First-principles data

MEAM (force field) gives Cu3Au-type TiPt₃ (-0.5% (110) biaxial strain) an energy relative to the unstrained structure of 0.874 meV/atom and a mean in-plane stress σ_∥ (positive = tensile) of -1.832 GPa.
GGA-PBE predicts that GaAlP₂ in P3m1, no. 156 has a hole conductivity effective mass (directional harmonic mean) of 0.315 m_0.
LDA predicts that InSb₃Se₂Te₄ in R3m, no. 160 has a formation energy from the elements of -0.2 eV per atom.
PET-OMat-S (machine-learned potential) predicts that MgCo3O4 in P2/m (-2.4% uniaxial strain along [010]) (remark: doubtful) has a mean atomic volume of 10 Å³/atom.
SevenNet-l3i5 (machine-learned potential) gives Ti₃AlO₆ in R3, no. 146 a mean atomic volume of 10 Å³/atom.
GGA-PBE predicts that Ce4AuPdCu2 in Pmmm (at 3 GPa) has a D(E) averaged from about 0.2 eV below to about 0.2 eV above E_F of 2.129 states/eV per atom.
RPBE gives TaMoGeSi₃ in Amm2, no. 38 (+1.5% (001) biaxial strain) a D(E) averaged from about 0.2 eV below to about 0.2 eV above E_F of 0.267 states/eV per atom.
GGA-PBE predicts that MgSc₆HfO₁₂ in C2, no. 5 (-1.5% biaxial strain in (001), no Poisson relaxation) has a hole conductivity effective mass (directional harmonic mean) of 3.040 m_0, an energy relative to the unstrained structure of -9.288 meV/atom and a mean in-plane stress σ_∥ (positive = tensile) of -0.006 GPa.
GGA-PBE gives TaReMo₂P₄ in Pmm2, no. 25 (-1% (001) biaxial strain) a D(E) averaged from about 0.2 eV below to about 0.2 eV above E_F of 0.355 states/eV per atom, an energy relative to the unstrained structure of 3.928 meV/atom and a mean in-plane stress σ_∥ (positive = tensile) of -4.355 GPa.
AM05 gives AgCuCl₂ in P3m1, no. 156 (+3.6% (0001) biaxial strain) a hole conductivity effective mass (directional harmonic mean) of 1.096 m_0, an energy relative to the unstrained structure of 6.154 meV/atom and a mean in-plane stress σ_∥ (positive = tensile) of 1.256 GPa.
GGA-PBE gives a sheet of InTe an E_vac − E_VBM of 5.4 eV.
PW91 predicts that PtPdTi2Ge4 in Pm (on the lattice of PtPdNi2Ge4) has a D(E) averaged from about 0.2 eV below to about 0.2 eV above E_F of 0.436 states/eV per atom.
PBE+D3 gives CsBaI₃ in Pm-3m, no. 221 a formation energy from the elements of -1.9 eV per atom.
PBE+D3(BJ) predicts that Hg₂ZnS₂Se in I-4m2, no. 119 has a mean atomic volume of 25 Å³/atom.
GGA-PBEsol gives RuFeAl2 in P4/mmm (remark: doubtful) a largest on-site spin moment of 0.884 Bohr magnetons.
GGA-PBE gives lanthanum oxytelluride in I4/mmm, no. 139 a frequency of the lowest Γ-point optical mode (negative values denote imaginary frequencies) of 66.64 cm^-1 and a mean electronic dielectric constant ε_∞ of 7.047.
GGA-PBE predicts that Au₄SnSb in R3, no. 146 (pressurized to 8 GPa) has a D(E) averaged from about 0.2 eV below to about 0.2 eV above E_F of 0.341 states/eV per atom.
optB88-vdW gives Ti₂Ag in I4/mmm, no. 139 a mean atomic volume of 17 Å³/atom.
HSE predicts that Sc₂InN₃ in Immm, no. 71 (uniaxial [100] strain of -3.6%) has a calculated E_g^dir of 2.764 eV.
GLLB-SC predicts that lithium disilicate in Ccc2, no. 37 (+2% (001) biaxial strain) (remark: doubtful) has a hole conductivity effective mass (directional harmonic mean) of 5.540 m_0.
MEAM (force field) predicts that α-cobalt (remark: without LO-TO splitting) has a highest Γ-point phonon frequency of 269 cm^-1.
MS2 gives Ta₂NbW₂C₅ in R-3m, no. 166 (pressurized to 10 GPa) a calculated band-gap energy of 0.0 eV.
r²SCAN predicts that Zn₂SSe in P3m1, no. 156 (-1.6% (0001) biaxial strain) has a CBM effective mass of 0.17 m_0.
GGA-PBE predicts that chalcopyrite silver aluminum telluride (+1.6% biaxial strain in (001), no Poisson relaxation) (remark: without LO-TO splitting) has a highest Γ-point phonon frequency of 290 cm^-1.